Relaxed structures from a DFT study of C on Si's site near the interface of SiO2 on 4H-SiC(11-20)

They can include metastable forms and reference structures, such as a clean host or a free molecule. Learned potentials proposed many of the starting structures, and made any amorphous part.

A periodic cell (C81H4O57Si105, charge -2), relaxed in r2SCAN:
247
Lattice="10.6618 0 0 0 10.0772 0 0.455 0.5969 26.1351" pbc="T T T"
C 8.105 2.114 0.534
Si 2.807 0.154 0.634
C 2.827 2.079 0.594
C 6.42 9.519 0.631
Si 8.12 0.21 0.731
Si 4.575 5.187 0.747
C 4.553 7.077 0.666
C 10.048 7.22 0.747
Si 6.345 7.622 0.686
Si 1.021 2.635 0.788
Si 6.331 2.725 0.8
C 0.936 4.529 0.787
C 6.342 4.596 0.85
Si 9.922 5.348 0.81
C 1.086 9.512 0.761
Si 1.175 7.667 0.899
Si 0.127 0.169 2.239
Si 5.448 0.153 2.187
Si 3.7 2.673 2.21
Si 9.022 2.73 2.164
C 7.268 7.108 2.236
C 3.674 9.617 2.2
C 9.014 9.656 2.235
C 5.465 2.041 2.279
C 0.121 2.052 2.269
C 3.692 4.554 2.254
C 9.029 4.62 2.284
Si 1.916 5.158 2.309
Si 3.719 7.711 2.268
Si 9.045 7.768 2.254
Si 7.252 5.223 2.36
C 1.982 7.03 2.374
C 2.798 2.062 3.749
C 8.135 2.084 3.729
C 6.355 9.618 3.739
Si 2.799 0.172 3.763
Si 8.127 0.193 3.779
Si 1.015 2.68 3.815
Si 6.357 2.693 3.822
C 1.02 4.558 3.822
Si 4.585 5.198 3.824
Si 9.913 5.205 3.838
C 4.61 7.101 3.781
C 9.911 7.109 3.789
Si 1.03 7.712 3.837
Si 6.377 7.73 3.795
C 1.026 9.604 3.766
C 6.36 4.579 3.87
Si 0.127 0.159 5.322
Si 5.463 0.181 5.312
C 0.129 2.048 5.329
C 5.477 2.084 5.347
Si 3.695 2.704 5.317
Si 9.016 2.691 5.32
C 3.701 4.583 5.335
C 9.028 4.57 5.343
C 1.912 7.091 5.344
C 7.247 7.104 5.328
Si 3.682 7.726 5.316
Si 9.018 7.718 5.34
C 3.685 9.618 5.292
C 9.01 9.613 5.305
Si 1.934 5.19 5.351
Si 7.259 5.207 5.443
Si 2.787 0.164 6.841
C 2.796 2.049 6.83
C 1.048 4.559 6.85
C 4.546 7.115 6.833
C 9.906 7.068 6.848
C 1.014 9.59 6.847
C 6.345 9.605 6.84
Si 8.123 0.158 6.86
C 8.136 2.049 6.852
Si 1.02 2.676 6.878
Si 6.382 2.742 6.905
Si 4.614 5.233 6.945
Si 9.914 5.16 6.907
Si 1.007 7.702 6.875
Si 6.317 7.711 6.861
C 6.372 4.643 7.01
C 10.8 2.004 8.405
C 5.457 2.062 8.391
Si 3.675 2.683 8.375
Si 9.041 2.734 8.385
C 3.648 4.548 8.389
C 9.177 4.517 8.392
Si 1.902 5.178 8.404
C 6.48 5.437 8.389
C 7.093 6.908 8.379
C 1.904 7.085 8.398
Si 8.95 7.573 8.387
Si 3.674 7.726 8.376
C 8.98 9.531 8.379
C 3.674 9.614 8.376
Si 10.769 10.201 8.391
Si 5.454 10.251 8.377
C 6.374 4.645 9.778
Si 4.617 5.233 9.833
C 2.789 2.045 9.905
C 8.129 2.049 9.907
Si 1.017 2.679 9.937
Si 6.376 2.744 9.885
Si 9.919 5.159 9.876
C 4.549 7.115 9.909
C 9.915 7.066 9.923
Si 1.011 7.704 9.926
Si 6.323 7.713 9.894
C 1.007 9.595 9.934
C 6.339 9.608 9.907
Si 2.78 10.239 9.913
Si 8.118 10.233 9.899
C 1.053 4.562 9.965
Si 7.272 5.209 11.35
C 5.458 2.092 11.449
Si 3.678 2.7 11.413
Si 9.002 2.689 11.436
C 3.71 4.572 11.441
C 9.043 4.569 11.441
C 7.273 7.106 11.419
Si 3.686 7.716 11.425
Si 9.044 7.721 11.434
C 9.004 9.611 11.447
Si 5.443 10.267 11.43
C 10.773 2.07 11.51
Si 1.95 5.197 11.466
C 1.92 7.097 11.464
C 3.675 9.61 11.456
Si 10.776 10.25 11.464
C 2.741 2.038 12.905
Si 9.951 5.222 12.938
C 4.647 7.039 12.894
Si 6.381 7.738 12.923
C 8.085 2.043 12.985
Si 1.021 2.724 13.046
Si 6.337 2.699 13.002
C 1.084 4.618 13.048
C 6.388 4.579 12.955
Si 4.605 5.159 12.96
C 9.948 7.107 12.996
Si 1.066 7.738 12.998
C 0.998 9.616 13.01
C 6.303 9.634 12.973
Si 2.764 10.238 12.979
Si 8.084 10.226 12.968
Si 3.571 2.598 14.419
Si 8.973 2.729 14.422
Si 7.288 5.3 14.44
Si 3.858 7.678 14.386
C 5.36 2.044 14.546
C 9.038 4.609 14.463
C 2.074 7.205 14.53
C 7.26 7.162 14.482
Si 9.019 7.7 14.506
C 3.723 9.521 14.476
C 8.986 9.556 14.459
Si 10.696 10.215 14.501
C 10.719 2.034 14.58
C 3.731 4.501 14.577
Si 1.992 5.32 14.582
Si 5.452 10.225 14.558
H 8.492 9.932 15.362
H 2.883 2.087 15.623
O 4.757 7.264 15.737
O 6.441 5.003 15.815
O 0.961 5.061 15.824
O 9.692 6.925 15.848
O 3.059 9.48 15.808
O 6.201 9.467 15.827
O 5.474 2.691 15.873
Si 10.012 5.315 15.89
Si 6.297 7.818 15.945
Si 1.783 8.409 15.941
O 0.557 9.468 15.867
O 8.448 2.342 15.957
O 0.338 2.426 15.997
Si 4.995 4.285 15.957
Si 9.68 2.813 16.924
O 9.601 4.431 17.21
O 1.66 7.617 17.346
O 4.388 4.618 17.416
O 6.936 7.49 17.42
O 9.668 2.081 18.339
Si 1.731 7.798 18.937
Si 7.166 8.117 18.901
Si 4.566 4.287 18.971
O 8.609 8.873 18.979
O 3.306 8.047 19.227
O 5.864 9.056 19.154
O 3.998 2.828 19.294
O 6.128 4.319 19.369
O 0.632 8.921 19.36
O 3.73 10.443 19.625
O 1.404 6.476 19.829
Si 9.321 2.123 19.907
O 3.761 5.335 19.881
Si 4.413 9.028 19.858
Si 9.836 9.214 20.003
O 7.199 7.076 20.136
O 7.771 2.453 20.174
Si 3.311 1.754 20.251
O 1.717 1.987 20.259
O 9.695 0.67 20.461
O 10.179 3.214 20.731
Si 6.879 3.698 20.661
Si 2.478 5.711 20.781
Si 1 2.983 21.313
O 7.746 4.87 21.338
O 1.767 4.402 21.387
O 9.731 8.414 21.395
O 4.6 8.655 21.42
Si 7.178 6.357 21.586
O 3.729 1.79 21.808
O 5.81 3.252 21.763
O 3.024 6.618 22.013
O 5.658 6.362 22.156
Si 4.413 7.374 22.393
Si 5.007 2.214 22.686
O 8.11 7.015 22.727
O 1.018 2.313 22.794
Si 8.991 8.364 22.828
O 5.91 0.93 22.995
O 7.995 9.592 23.129
Si 7.2 0.669 23.944
O 8.079 2.037 23.938
O 4.409 7.892 23.914
O 4.536 2.908 24.048
O 10.132 8.284 23.974
O 10.042 3.77 24.056
Si 0.864 3.141 24.18
O 2.234 4.025 24.342
O 7.596 4.567 24.457
Si 8.647 3.307 24.777
Si 3.643 3.669 25.148
Si 3.966 8.347 25.398
Si 10.3 8.976 25.425
O 6.479 10.467 25.39
O 4.33 5.096 25.543
Si 7.772 5.79 25.545
O 7.453 7.413 25.48
O 0.964 9.954 25.531
O 3.873 9.987 25.484
O 9.144 10.113 25.53
O 0.769 2.453 25.642
O 9.384 5.644 25.697
O 2.473 7.743 25.704
H 6.021 2.893 25.763
H 1.913 5.526 26.052

A periodic cell (C81H4O57Si105, charge -1, net moment 1 μB), relaxed in r2SCAN:
247
Lattice="10.6618 0 0 0 10.0772 0 0.455 0.5969 26.1351" pbc="T T T"
C 8.103 2.115 0.533
Si 2.804 0.157 0.629
C 2.825 2.081 0.593
C 6.418 9.521 0.629
Si 8.119 0.212 0.726
Si 4.573 5.19 0.74
C 4.551 7.079 0.665
C 10.047 7.222 0.747
Si 6.343 7.624 0.68
Si 1.02 2.636 0.781
Si 6.331 2.727 0.794
C 0.934 4.531 0.787
C 6.34 4.598 0.849
Si 9.92 5.351 0.805
C 1.085 9.515 0.76
Si 1.173 7.669 0.895
Si 0.125 0.171 2.234
Si 5.447 0.154 2.181
Si 3.699 2.672 2.202
Si 9.021 2.731 2.156
C 7.267 7.111 2.236
Si 9.044 7.771 2.248
C 3.673 9.619 2.2
C 9.013 9.658 2.235
C 5.463 2.043 2.279
C 0.12 2.055 2.268
C 3.688 4.555 2.253
C 9.028 4.621 2.284
Si 1.912 5.162 2.302
Si 3.717 7.714 2.261
Si 7.252 5.226 2.353
C 1.98 7.033 2.374
C 2.796 2.061 3.748
C 8.134 2.087 3.729
C 6.354 9.621 3.739
Si 2.798 0.171 3.758
Si 8.127 0.196 3.773
Si 1.012 2.68 3.808
Si 6.357 2.691 3.815
C 1.017 4.559 3.823
Si 4.585 5.201 3.806
Si 9.908 5.209 3.832
C 4.609 7.102 3.781
C 9.91 7.112 3.79
Si 1.03 7.716 3.832
Si 6.376 7.734 3.785
C 1.026 9.607 3.767
C 6.357 4.58 3.872
Si 0.127 0.163 5.318
Si 5.466 0.177 5.31
C 0.127 2.052 5.329
C 5.477 2.086 5.35
Si 3.691 2.689 5.309
Si 9.014 2.692 5.313
C 3.697 4.574 5.323
C 9.021 4.573 5.347
Si 1.921 5.195 5.347
C 1.914 7.093 5.346
C 7.248 7.11 5.324
Si 3.685 7.728 5.312
Si 9.02 7.726 5.334
C 3.687 9.619 5.294
C 9.009 9.619 5.305
Si 7.257 5.22 5.429
Si 2.787 0.164 6.841
C 2.795 2.054 6.833
C 4.552 7.105 6.838
C 1.014 9.596 6.848
C 6.347 9.596 6.845
Si 8.121 0.161 6.855
C 8.13 2.058 6.851
Si 1.017 2.677 6.874
Si 6.375 2.736 6.907
C 1.044 4.562 6.856
Si 4.568 5.217 6.88
Si 9.911 5.17 6.901
C 9.906 7.077 6.85
Si 1.011 7.709 6.872
Si 6.329 7.7 6.857
C 6.371 4.67 7.039
C 10.795 2.016 8.405
C 5.454 2.059 8.392
Si 3.676 2.684 8.375
Si 9.036 2.729 8.385
C 9.146 4.529 8.392
C 3.668 4.568 8.389
Si 1.902 5.189 8.404
C 6.807 5.35 8.392
C 7.139 6.904 8.38
C 1.905 7.091 8.399
Si 8.972 7.607 8.388
Si 3.673 7.726 8.376
C 8.982 9.546 8.38
C 3.675 9.612 8.376
Si 5.454 10.244 8.377
Si 10.773 10.21 8.391
C 6.375 4.67 9.751
C 2.788 2.05 9.903
C 8.123 2.057 9.909
Si 1.013 2.68 9.94
Si 6.37 2.737 9.883
Si 4.573 5.215 9.898
Si 9.917 5.169 9.883
C 4.557 7.103 9.904
C 9.915 7.074 9.922
Si 1.014 7.711 9.929
Si 6.334 7.701 9.899
C 1.007 9.602 9.934
C 6.342 9.599 9.903
Si 2.78 10.239 9.913
Si 8.117 10.236 9.903
C 1.05 4.565 9.959
C 5.46 2.093 11.446
Si 3.675 2.685 11.42
Si 9 2.69 11.443
C 9.037 4.572 11.438
Si 7.271 5.22 11.364
C 7.274 7.111 11.424
Si 3.69 7.717 11.427
Si 9.047 7.728 11.441
C 9.003 9.616 11.448
Si 5.446 10.262 11.432
C 10.772 2.073 11.509
C 3.706 4.562 11.454
Si 1.938 5.202 11.471
C 1.922 7.098 11.463
C 3.677 9.609 11.453
Si 10.777 10.252 11.468
C 2.739 2.036 12.907
Si 9.948 5.225 12.944
C 4.646 7.039 12.895
Si 6.38 7.742 12.932
C 8.085 2.045 12.985
Si 6.337 2.697 13.008
C 1.083 4.619 13.046
C 6.386 4.579 12.952
Si 4.605 5.161 12.98
C 9.949 7.11 12.995
Si 1.067 7.74 13.004
C 0.997 9.617 13.01
C 6.302 9.636 12.974
Si 2.764 10.235 12.984
Si 8.084 10.227 12.975
Si 1.019 2.723 13.052
Si 3.57 2.596 14.426
Si 8.972 2.73 14.428
Si 7.29 5.301 14.444
Si 3.857 7.679 14.392
C 5.359 2.044 14.548
C 9.037 4.609 14.462
C 2.073 7.206 14.531
C 7.26 7.162 14.483
Si 9.019 7.702 14.512
C 3.722 9.522 14.478
C 8.986 9.557 14.461
Si 10.696 10.216 14.507
C 10.718 2.035 14.583
C 3.729 4.499 14.579
Si 1.99 5.323 14.588
Si 5.451 10.224 14.565
H 8.493 9.933 15.365
H 2.876 2.084 15.624
O 4.758 7.261 15.734
O 6.438 4.997 15.81
O 0.958 5.057 15.823
O 9.694 6.924 15.847
O 3.059 9.477 15.809
O 6.201 9.464 15.827
O 5.467 2.688 15.874
Si 10.01 5.314 15.898
O 0.558 9.466 15.866
O 8.445 2.342 15.956
O 0.334 2.427 15.997
Si 4.992 4.283 15.967
Si 6.297 7.816 15.954
Si 1.782 8.407 15.952
Si 9.675 2.809 16.932
O 9.595 4.429 17.21
O 1.658 7.61 17.348
O 4.385 4.621 17.419
O 6.941 7.48 17.419
O 9.664 2.074 18.34
Si 1.728 7.798 18.943
Si 7.169 8.107 18.906
Si 4.562 4.293 18.979
O 8.609 8.865 18.975
O 5.865 9.042 19.148
O 3.301 8.06 19.223
O 3.97 2.845 19.299
O 6.125 4.31 19.366
O 0.628 8.919 19.356
O 3.758 10.455 19.62
O 1.405 6.475 19.833
Si 9.317 2.116 19.911
O 3.771 5.358 19.88
Si 4.417 9.029 19.858
Si 9.832 9.208 20.003
O 7.203 7.066 20.138
O 7.768 2.447 20.175
Si 3.307 1.752 20.253
O 1.709 1.962 20.262
O 9.688 0.663 20.463
O 10.18 3.209 20.729
Si 6.876 3.692 20.661
Si 2.481 5.708 20.783
Si 1.001 2.974 21.307
O 7.744 4.861 21.342
O 1.779 4.387 21.374
O 9.726 8.406 21.394
O 4.599 8.651 21.418
Si 7.179 6.349 21.589
O 3.72 1.788 21.812
O 5.804 3.248 21.761
O 3.021 6.613 22.02
O 5.658 6.358 22.16
Si 4.412 7.37 22.39
Si 5.001 2.21 22.683
O 8.109 7.006 22.733
O 1.015 2.312 22.793
Si 8.988 8.357 22.826
O 5.904 0.926 22.995
O 7.992 9.585 23.134
Si 7.195 0.665 23.938
O 8.075 2.032 23.939
O 4.411 7.89 23.914
O 4.537 2.905 24.05
O 10.131 8.28 23.973
O 10.039 3.772 24.058
Si 0.86 3.14 24.175
O 2.23 4.026 24.344
O 7.59 4.564 24.459
Si 8.643 3.305 24.769
Si 3.641 3.669 25.14
Si 3.965 8.348 25.39
Si 10.3 8.977 25.419
O 6.476 10.468 25.391
O 4.327 5.096 25.544
Si 7.77 5.791 25.539
O 7.45 7.414 25.481
O 0.965 9.954 25.531
O 3.872 9.988 25.485
O 9.145 10.114 25.532
O 0.765 2.453 25.641
O 9.381 5.645 25.697
O 2.473 7.743 25.706
H 6.014 2.89 25.763
H 1.912 5.528 26.051

A periodic cell (C81H4O57Si105, charge -1, net moment 1 μB), relaxed in r2SCAN:
247
Lattice="10.6618 0 0 0 10.0772 0 0.455 0.5969 26.1351" pbc="T T T"
C 8.081 2.1 0.519
Si 2.785 0.14 0.627
C 2.801 2.063 0.581
C 6.399 9.501 0.617
Si 8.098 0.196 0.718
Si 4.546 5.172 0.719
C 4.531 7.062 0.66
C 10.028 7.206 0.742
Si 6.324 7.606 0.665
Si 0.996 2.619 0.773
Si 6.304 2.708 0.766
C 0.907 4.515 0.777
C 6.31 4.58 0.796
Si 9.894 5.335 0.788
C 1.066 9.498 0.761
Si 1.154 7.653 0.894
Si 8.995 2.716 2.145
Si 5.429 0.13 2.17
Si 0.106 0.157 2.232
C 5.439 2.017 2.249
Si 3.675 2.652 2.188
C 3.656 4.535 2.231
C 7.249 7.087 2.218
Si 9.023 7.754 2.24
C 3.655 9.598 2.197
C 8.994 9.643 2.229
C 0.096 2.041 2.262
C 8.998 4.606 2.265
Si 1.883 5.146 2.294
Si 7.217 5.201 2.3
Si 3.7 7.694 2.259
C 1.961 7.017 2.374
C 2.769 2.042 3.736
C 8.111 2.073 3.722
C 6.342 9.588 3.726
Si 2.784 0.151 3.756
Si 8.107 0.181 3.766
Si 0.988 2.67 3.799
Si 6.322 2.663 3.787
C 0.977 4.55 3.815
C 6.321 4.551 3.781
Si 4.549 5.174 3.786
Si 9.873 5.199 3.816
C 4.592 7.078 3.777
C 9.893 7.103 3.786
Si 1.014 7.706 3.831
Si 6.363 7.704 3.777
C 1.008 9.596 3.768
Si 5.455 0.124 5.3
Si 0.115 0.163 5.316
C 5.44 2.008 5.308
C 0.108 2.052 5.33
Si 3.669 2.671 5.291
Si 8.992 2.688 5.304
C 3.626 4.559 5.305
C 8.986 4.57 5.337
Si 1.866 5.191 5.346
C 7.243 7.071 5.309
Si 3.688 7.701 5.32
Si 9 7.721 5.324
C 3.671 9.59 5.297
C 8.997 9.615 5.304
Si 7.189 5.164 5.354
C 1.901 7.089 5.353
Si 2.789 0.168 6.841
C 2.776 2.063 6.837
C 8.102 2.062 6.844
Si 6.325 2.726 6.834
C 6.269 4.527 6.757
Si 4.592 5.168 6.83
C 4.575 7.074 6.844
Si 8.111 0.164 6.851
Si 0.994 2.695 6.869
C 0.964 4.581 6.896
Si 9.823 5.223 6.894
C 9.899 7.114 6.861
Si 6.375 7.609 6.885
Si 1.015 7.727 6.875
C 6.358 9.548 6.858
C 1.007 9.62 6.859
Si 10.773 0.191 8.395
C 5.463 2.064 8.386
C 10.753 2.103 8.414
Si 3.688 2.695 8.368
Si 8.958 2.751 8.387
C 3.689 4.578 8.38
Si 1.915 5.213 8.402
C 1.922 7.112 8.402
Si 3.703 7.726 8.368
Si 9.031 7.713 8.416
C 3.687 9.617 8.376
C 9.005 9.61 8.39
Si 5.47 10.244 8.374
C 8.866 4.682 8.47
C 7.309 6.915 8.476
C 7.478 5.367 8.777
C 6.514 4.687 9.831
C 2.792 2.075 9.902
C 8.129 2.08 9.934
Si 1.016 2.712 9.948
Si 6.381 2.754 9.885
Si 4.66 5.23 9.862
Si 9.918 5.238 9.944
C 4.611 7.119 9.895
C 9.953 7.127 9.947
Si 6.397 7.717 9.93
Si 1.051 7.751 9.935
C 1.022 9.646 9.933
C 6.365 9.615 9.915
Si 2.802 10.262 9.911
Si 8.131 10.263 9.92
C 1.039 4.595 9.95
Si 3.696 2.708 11.415
C 3.757 4.589 11.431
Si 3.732 7.735 11.422
Si 5.469 10.283 11.44
C 5.478 2.116 11.454
C 10.789 2.102 11.52
Si 9.02 2.716 11.466
C 9.067 4.6 11.485
Si 1.971 5.233 11.462
Si 7.301 5.243 11.458
C 1.958 7.129 11.464
C 7.308 7.134 11.473
Si 9.073 7.764 11.47
C 3.701 9.63 11.453
C 9.024 9.649 11.463
Si 10.799 10.283 11.476
C 2.764 2.063 12.908
C 4.675 7.064 12.902
C 8.105 2.073 13.003
Si 6.354 2.718 13.027
C 1.121 4.648 13.049
C 6.409 4.598 13.021
Si 4.632 5.185 12.989
Si 9.984 5.255 12.979
C 9.981 7.139 13.018
Si 1.099 7.768 13.012
Si 6.407 7.771 12.962
C 1.022 9.645 13.014
C 6.324 9.664 12.99
Si 2.79 10.259 12.985
Si 8.104 10.256 12.992
Si 1.045 2.75 13.059
Si 3.591 2.622 14.43
Si 8.997 2.759 14.444
Si 3.88 7.706 14.397
C 9.066 4.639 14.491
Si 7.312 5.327 14.499
C 2.099 7.232 14.537
C 7.285 7.19 14.514
Si 9.046 7.729 14.538
C 3.743 9.548 14.482
C 9.01 9.585 14.476
Si 10.721 10.243 14.514
C 5.377 2.065 14.56
C 10.743 2.063 14.591
C 3.753 4.526 14.584
Si 2.021 5.35 14.597
Si 5.47 10.25 14.579
H 8.52 9.964 15.381
H 2.894 2.114 15.628
O 4.776 7.288 15.741
O 0.99 5.08 15.831
O 3.08 9.505 15.812
O 6.216 9.493 15.843
O 5.5 2.721 15.875
O 6.46 5.037 15.869
Si 10.043 5.338 15.923
O 9.724 6.949 15.87
O 0.581 9.491 15.872
O 8.47 2.368 15.97
O 0.359 2.451 16.006
Si 5.012 4.31 15.982
Si 6.312 7.845 15.974
Si 1.806 8.432 15.959
Si 9.702 2.828 16.947
O 9.634 4.448 17.233
O 1.677 7.629 17.349
O 4.372 4.629 17.423
O 6.943 7.505 17.439
O 9.68 2.081 18.347
Si 1.74 7.79 18.948
Si 7.168 8.13 18.926
Si 4.557 4.271 18.977
O 8.613 8.878 18.987
O 3.319 8.021 19.233
O 5.863 9.068 19.166
O 3.996 2.803 19.265
O 6.122 4.302 19.358
O 0.639 8.912 19.367
O 3.697 10.422 19.618
O 1.404 6.46 19.821
Si 9.318 2.115 19.917
O 3.753 5.305 19.9
Si 4.409 9.023 19.867
Si 9.843 9.208 20.012
O 7.195 7.078 20.147
Si 3.296 1.743 20.233
O 1.705 1.998 20.24
O 7.764 2.437 20.167
O 9.704 0.665 20.468
O 10.166 3.213 20.739
Si 6.872 3.683 20.654
Si 2.468 5.697 20.79
Si 0.989 2.977 21.312
O 7.736 4.857 21.328
O 1.749 4.397 21.404
O 9.726 8.4 21.397
O 4.596 8.652 21.427
Si 7.171 6.342 21.589
O 3.714 1.782 21.79
O 5.801 3.238 21.755
O 3.014 6.615 22.012
O 5.651 6.353 22.16
Si 4.406 7.365 22.392
Si 4.991 2.2 22.671
O 8.109 6.99 22.732
O 1.006 2.288 22.785
Si 8.981 8.345 22.825
O 5.889 0.913 22.984
O 7.975 9.567 23.124
Si 7.179 0.648 23.928
O 8.064 2.012 23.924
O 4.398 7.878 23.916
O 4.513 2.891 24.034
O 10.024 3.753 24.041
O 10.122 8.268 23.972
Si 0.842 3.116 24.168
O 2.206 4.006 24.337
O 7.58 4.548 24.42
Si 8.627 3.289 24.751
Si 3.617 3.651 25.129
Si 3.946 8.334 25.391
Si 10.284 8.964 25.418
O 6.458 10.453 25.38
O 4.292 5.083 25.524
Si 7.745 5.778 25.5
O 7.429 7.404 25.459
O 0.948 9.941 25.532
O 3.853 9.974 25.482
O 9.127 10.098 25.524
O 0.74 2.434 25.635
H 5.998 2.866 25.731
O 9.356 5.634 25.677
O 2.454 7.729 25.704
H 1.891 5.511 26.044

A periodic cell (C81H4O57Si105), relaxed in r2SCAN:
247
Lattice="10.6618 0 0 0 10.0772 0 0.455 0.5969 26.1351" pbc="T T T"
C 8.104 2.119 0.534
Si 2.806 0.161 0.628
C 2.827 2.085 0.595
C 6.419 9.525 0.627
Si 8.12 0.216 0.722
Si 4.574 5.195 0.74
C 4.552 7.083 0.669
C 10.05 7.227 0.747
Si 6.343 7.629 0.675
Si 1.022 2.64 0.778
Si 6.331 2.73 0.789
C 0.935 4.536 0.793
C 6.34 4.601 0.846
Si 9.922 5.357 0.799
C 1.086 9.519 0.762
Si 1.175 7.674 0.894
Si 9.021 2.734 2.148
Si 0.127 0.177 2.231
Si 5.448 0.156 2.176
Si 3.699 2.675 2.199
C 7.27 7.113 2.235
Si 9.047 7.776 2.242
C 3.674 9.623 2.204
C 9.014 9.663 2.236
C 5.462 2.045 2.278
C 0.121 2.061 2.271
C 3.688 4.558 2.26
C 9.03 4.625 2.284
Si 1.915 5.168 2.303
Si 7.251 5.229 2.343
Si 3.719 7.719 2.26
C 1.983 7.039 2.379
C 8.132 2.091 3.728
C 6.355 9.623 3.739
Si 2.802 0.173 3.758
Si 8.126 0.199 3.766
C 2.797 2.066 3.754
Si 1.014 2.685 3.805
Si 6.351 2.688 3.807
C 1.025 4.566 3.835
Si 4.579 5.205 3.808
Si 9.915 5.217 3.82
C 4.611 7.104 3.786
C 9.917 7.118 3.791
Si 1.036 7.723 3.831
Si 6.379 7.737 3.778
C 1.028 9.614 3.771
C 6.349 4.577 3.866
Si 0.129 0.172 5.313
Si 5.47 0.166 5.31
C 0.123 2.061 5.33
C 5.472 2.078 5.349
Si 3.687 2.688 5.311
Si 9.013 2.692 5.299
C 9.018 4.578 5.335
C 7.258 7.107 5.315
Si 3.699 7.728 5.319
Si 9.023 7.74 5.321
C 3.689 9.62 5.303
C 9.011 9.628 5.304
C 3.706 4.578 5.354
Si 1.91 5.208 5.366
Si 7.257 5.218 5.396
C 1.921 7.104 5.357
Si 2.789 0.172 6.843
Si 8.121 0.162 6.847
C 2.781 2.067 6.84
C 8.12 2.057 6.841
Si 1 2.69 6.871
Si 6.365 2.717 6.895
C 0.984 4.578 6.893
Si 4.611 5.216 6.9
Si 9.855 5.218 6.878
C 4.58 7.103 6.85
C 9.91 7.107 6.852
Si 1.022 7.731 6.874
Si 6.366 7.676 6.863
C 1.011 9.621 6.856
C 6.357 9.582 6.851
C 6.449 4.643 7.038
C 5.452 2.055 8.394
C 10.751 2.083 8.407
Si 3.674 2.685 8.376
Si 8.966 2.72 8.386
C 3.676 4.573 8.391
C 8.822 4.642 8.392
Si 1.9 5.21 8.405
C 7.242 5.196 8.394
C 7.248 6.902 8.382
C 1.915 7.106 8.401
Si 3.689 7.73 8.377
Si 9.003 7.677 8.389
C 3.678 9.617 8.378
C 8.991 9.584 8.382
Si 5.46 10.235 8.378
Si 10.764 10.247 8.392
C 6.453 4.642 9.759
C 2.773 2.062 9.899
C 8.114 2.055 9.922
Si 0.996 2.693 9.946
Si 6.36 2.717 9.899
C 0.992 4.58 9.925
Si 4.616 5.213 9.882
Si 9.861 5.217 9.908
C 4.586 7.099 9.895
C 9.919 7.105 9.924
Si 1.025 7.733 9.93
Si 6.372 7.675 9.896
C 1.003 9.627 9.929
C 6.352 9.584 9.9
Si 2.782 10.247 9.914
Si 8.116 10.235 9.914
C 5.454 2.084 11.45
Si 3.671 2.684 11.42
C 3.715 4.566 11.428
Si 7.271 5.217 11.402
C 7.284 7.107 11.438
Si 3.704 7.716 11.423
C 3.679 9.609 11.448
Si 5.449 10.25 11.434
C 10.769 2.082 11.512
Si 8.999 2.689 11.458
C 9.034 4.576 11.452
Si 1.927 5.214 11.454
C 1.929 7.108 11.455
Si 9.05 7.741 11.458
C 9.005 9.625 11.454
Si 10.779 10.261 11.475
C 2.739 2.039 12.904
C 4.648 7.041 12.894
Si 6.383 7.743 12.943
C 8.083 2.05 12.991
Si 6.332 2.693 13.019
C 1.09 4.625 13.035
C 6.379 4.576 12.964
Si 4.599 5.163 12.983
Si 9.955 5.233 12.959
C 9.955 7.116 12.999
Si 1.074 7.746 13.009
C 1 9.623 13.008
C 6.303 9.636 12.977
Si 2.767 10.236 12.985
Si 8.083 10.231 12.986
Si 1.021 2.728 13.057
Si 3.569 2.596 14.43
Si 8.974 2.734 14.438
Si 3.858 7.682 14.396
C 9.038 4.613 14.465
Si 7.289 5.304 14.458
C 2.076 7.209 14.53
C 7.262 7.164 14.489
Si 9.021 7.706 14.523
C 3.721 9.525 14.479
C 8.988 9.561 14.466
Si 10.699 10.22 14.512
C 5.357 2.043 14.553
C 10.721 2.04 14.585
C 3.728 4.5 14.576
Si 1.994 5.329 14.589
Si 5.45 10.224 14.573
H 8.498 9.937 15.372
H 2.868 2.083 15.622
O 4.761 7.261 15.731
O 6.437 4.995 15.818
O 0.958 5.053 15.813
O 9.7 6.926 15.848
O 3.061 9.478 15.807
O 6.202 9.465 15.828
O 5.461 2.689 15.874
Si 10.012 5.315 15.906
O 0.561 9.468 15.865
O 8.446 2.344 15.959
O 0.334 2.43 15.997
Si 4.988 4.284 15.978
Si 6.298 7.817 15.967
Si 1.784 8.407 15.961
Si 9.677 2.808 16.942
O 9.597 4.429 17.212
O 1.658 7.605 17.349
O 4.374 4.623 17.421
O 6.944 7.477 17.422
O 9.669 2.071 18.345
Si 1.728 7.798 18.949
Si 7.169 8.109 18.914
Si 4.556 4.296 18.986
O 8.609 8.865 18.973
O 5.862 9.041 19.143
O 3.3 8.065 19.218
O 3.961 2.849 19.301
O 6.123 4.309 19.36
O 0.625 8.92 19.351
O 3.761 10.458 19.623
O 1.405 6.476 19.837
Si 9.316 2.114 19.918
O 3.771 5.364 19.885
Si 4.416 9.03 19.858
Si 9.831 9.207 20.004
O 7.202 7.069 20.145
O 7.766 2.447 20.169
Si 3.303 1.753 20.255
O 1.704 1.959 20.264
O 9.686 0.661 20.467
O 10.177 3.209 20.734
Si 6.875 3.692 20.657
Si 2.48 5.709 20.789
Si 1 2.973 21.309
O 7.742 4.86 21.341
O 1.781 4.385 21.378
O 9.725 8.402 21.393
O 4.6 8.648 21.418
Si 7.179 6.347 21.594
O 3.713 1.793 21.816
O 5.802 3.247 21.757
O 3.02 6.612 22.027
O 5.659 6.356 22.167
Si 4.413 7.368 22.39
Si 4.999 2.213 22.68
O 8.111 7.002 22.741
O 1.014 2.312 22.797
Si 8.988 8.354 22.824
O 5.899 0.927 22.997
O 7.992 9.581 23.139
Si 7.192 0.664 23.932
O 8.076 2.03 23.941
O 4.414 7.892 23.916
O 10.133 8.28 23.974
O 4.541 2.91 24.051
O 10.04 3.777 24.062
Si 0.86 3.141 24.175
O 2.227 4.029 24.353
O 7.588 4.564 24.459
Si 8.643 3.306 24.761
Si 3.642 3.674 25.136
Si 3.966 8.351 25.387
Si 10.304 8.981 25.413
O 6.477 10.472 25.392
Si 7.769 5.795 25.531
O 7.449 7.418 25.481
O 0.971 9.956 25.534
O 3.875 9.991 25.49
O 9.151 10.117 25.535
O 0.764 2.456 25.645
O 4.323 5.1 25.551
O 9.379 5.651 25.697
O 2.477 7.744 25.712
H 6.012 2.888 25.763
H 1.916 5.533 26.059
